Calculated properties

crystal  space group  case  method  computed band gap [eV]  experimental value
Bi3Cd2SbSr4  Cm  -  TASK  1.1  -
MnNbRu2  C2/m  -  BEEF-vdW  0.0  -
CuRh4Sc3  R-3m  -  HSE12  0.0  -
CaPdCuGa  R3m  (11-20) surface, 17.1 Å film  HSE  0.0  -
Ba3LaO4  C2/m  (010) surface, 9.4 Å film  HSE  0.0  -
Cs2KMoBr6  Fm-3m  -  LDA  1.0  -
CuHf4Zn3  P4/mmm  -  BEEF-vdW  0.0  -
As3BiMg4Rb4  I4mm  -  HSE  1.4  -
S2V3  I4/mmm  atomically thin sheet, 1 layer  r2SCAN+rVV10  0.0  -
C3HfTaV(110) slab  I4mm  8.8 Å film  HSE  0.0  -
Ag4Lu  I4/m  -  HSE  0.0  -
L12 Pd3Y(111) slab  -  4.7 Å film  MS1  0.0  bulk Pd3Y (Pm-3m): band gap = 0 eV (a metal, no gap)